Calculations on the Lu_Ti defect in tetragonal PbTiO3 (1 in 8) with WC (remark: doubtful: it includes the strain energy of another functional's geometry) yield a substitution energy of 1.64 eV. Calculations on the Mg_Cd defect in stannite Cu2CdGeTe4 (1 in 4) with r²SCAN yield a substitution energy of -0.87 eV. With optB88-vdW, we obtain for the O_N defect (next to 3 Mg and 3 Mo) in trigonal MgZnMo2N4 (P-3m1) (1 in 16) (remark: doubtful: it includes the strain energy of another functional's geometry) a substitution energy of -1.30 eV. With r²SCAN, we obtain for the Ba_Sr defect in cubic Sr2RuAlO6 (Fm-3m) (1 in 8) (remark: not the ground state) a substitution energy of 0.44 eV. Calculations on the Y_Nb defect in cubic Li3NbO4 (I-43m) (1 in 4) with optPBE-vdW yield a substitution energy of 4.40 eV. Calculations on the In_Al defect (next to 6 Al, 3 Cu and 3 W) in trigonal WMoCu2Al8 (P312) (1 in 24) with optB86b-vdW (remark: doubtful: it includes the strain energy of another functional's geometry) yield a substitution energy of 1.02 eV. With r2SCAN+rVV10+SOC, we obtain for the Zn_Ir defect in A15 Cr3Ir (1 in 8) a substitution energy of 0.90 eV. With r²SCAN, we obtain for Zn substituting for Ga in In3GaBi4 (P-43m) (1 in 4) a substitution energy of 0.01 eV. Calculations on the W_Ta defect in tetragonal Ta4CuGa (P4/mcc) (1 in 16) with PBEsol yield a substitution energy of 0.52 eV. With r2SCAN+D3(BJ), we obtain for Au substituting for Ag in AgC4N3 (Ima2) (1 in 6) a substitution energy of 0.64 eV. Calculations on the In_Sn defect in chalcopyrite CdSnAs2 (I-42d) (1 in 8) with MACE-MPA-0 (machine-learned potential) yield a substitution energy of -0.25 eV. With AM05, we obtain for the Ni_Si defect in cubic Fe2Al3Si (Fd-3m) (1 in 4) (remark: doubtful: it includes the strain energy of another functional's geometry) a substitution energy of 1.32 eV. With PBEsol, we obtain for the Ge_Si defect (5-fold site) in orthorhombic La2AuCu4Si3 (C222) (1 in 9) a substitution energy of 0.02 eV. With SOGGA, we obtain for the Cd_In defect in rhombohedral LaPtPdIn (R3m) (1 in 8) (remark: doubtful: it includes the strain energy of another functional's geometry) a substitution energy of 0.47 eV. Calculations on the Li_Al defect in β1-Cu3Al (Fm-3m) (1 in 8) with r²SCAN (remark: doubtful) yield a substitution energy of 0.62 eV. With AM05, we obtain for the Br_Se defect in α-CuInSe2 (1 in 16) (remark: doubtful: it includes the strain energy of another functional's geometry) a substitution energy of 0.81 eV. With PBEsol, we obtain for the Ge_Si defect in cubic Cu7Si (Fm-3m) (1 in 4) a substitution energy of 0.38 eV. Calculations on Sr substituting for Ti in half-Heusler TiPtGe (F-43m) (1 in 8) with AM05 (remark: doubtful: it includes the strain energy of another functional's geometry) yield a substitution energy of 2.86 eV. Calculations on the Pb_Ru defect in tetragonal Ru2Al3 (I4/mmm) (1 in 18) with r2SCAN+SOC (remark: doubtful: it includes the strain energy of another functional's geometry) yield a substitution energy of 3.74 eV. With r2SCAN+D3(BJ), we obtain for Pb substituting for Sn (site 2 of 5) in Sn7ZnO8 (Amm2) (1 in 14) a substitution energy of 0.24 eV. With vdW-DF2, we obtain for the Nb_W defect (site 2 of 2) in orthorhombic W2MoVSe8 (Pmm2) (1 in 4) a substitution energy of -1.02 eV. Calculations on the Ge_Ru defect in orthorhombic RuAl6 (Cmcm) (1 in 4) with HSE06 yield a substitution energy of 4.85 eV. Calculations on the C_N defect in tetragonal ZnTiN2 (I-42d) (1 in 16) with vdW-DF2 (remark: doubtful: it includes the strain energy of another functional's geometry) yield a substitution energy of 3.71 eV. Calculations on the Cs_K defect in monoclinic KHO (P21/c) (1 in 24) with SCAN+rVV10 (remark: doubtful: it includes the strain energy of another functional's geometry) yield a substitution energy of 0.33 eV. Calculations on Sb substituting for S (site 1 of 3) in monoclinic Ga2S3 (Cc) (1 in 24) with r²SCAN yield a substitution energy of 2.42 eV. With vdW-DF3-opt1, we obtain for the Ge_In defect in monoclinic SrLa2InN (P2/m) (1 in 6) (remark: doubtful: it includes the strain energy of another functional's geometry) a substitution energy of -0.33 eV. With r²SCAN, we obtain for the Re_Nb defect (7-fold site) in tetragonal Nb5Se4 (I4/m) (1 in 15) a substitution energy of 2.45 eV. With r2SCAN+SOC, we obtain for Pt substituting for Rh in Nb5Ir4Rh (P4/mmm) (1 in 4) (remark: doubtful: it includes the strain energy of another functional's geometry) a substitution energy of -0.64 eV. Calculations on the O_N defect (site 1 of 3) in triclinic HfTi5N5 (P-1) (1 in 15) with HSE06 yield a substitution energy of -1.38 eV. With HSE06, we obtain for the Bi_Sb defect in cubic BaSrAgSb (F-43m) (1 in 8) a substitution energy of 0.23 eV. With BLYP, we obtain for Mo substituting for Ta in TaP (I41md) (1 in 18) (remark: doubtful: it includes the strain energy of another functional's geometry) a substitution energy of 0.69 eV. Calculations on the In_Al defect in orthorhombic AuAl (Cmcm) (1 in 12) with rev-vdW-DF2 (remark: doubtful: it includes the strain energy of another functional's geometry) yield a substitution energy of 0.62 eV.